crystal, symmetry, case, functional, remark, result
sapphire (aluminum(III) oxide), -, "Ca–Zr defect pair (Ca(Al)–Zr(Al)), charge +1, spin 1/2, about C1 symmetry, nucleus: O with 3 Al at 1.86 to 1.93 Å, 1 O at 2.12 Å and 1 Ca at 2.13 Å, 2.12 Å from the atom with the most spin", r2SCAN on HSE06 geometries, in a test radical the isotropic part was over 25% off the all-electron value, isotropic ¹⁷O hyperfine coupling a -84.6 MHz; axial ¹⁷O hyperfine coupling b (A∥ = a + 2b) -67.7 MHz
monoclinic zirconium(IV) oxide, #14, "Ge–Ge defect pair (Ge(Zr)–Ge(Zr)), charge -1, spin 1/2, about C1 symmetry, nucleus: O with 1 Ge at 1.84 Å and 2 Zr at 2.07 to 2.15 Å, 1.84 Å from the atom with the most spin", DD-PBE0 on HSE06 geometries, this charge is never the stable one, isotropic ¹⁷O hyperfine coupling a -49.5 MHz; axial ¹⁷O hyperfine coupling b (A∥ = a + 2b) -13.9 MHz; quadrupole coupling eQVzz/h of ¹⁷O -3.77 MHz; net spin on the atom (in its Voronoi cell) 0.081 electrons
monoclinic HfO2, -, "technetium dopant on a hafnium site, charge +1, spin 1, about C1 symmetry, nucleus: O with 1 Tc at 2.06 Å and 3 Hf at 2.17 to 2.28 Å, 2.06 Å from the atom with the most spin", r2SCAN on HSE06 geometries, in a test radical the isotropic part was over 25% off the all-electron value, isotropic ¹⁷O hyperfine coupling a -3.87 MHz; axial ¹⁷O hyperfine coupling b (A∥ = a + 2b) -3.14 MHz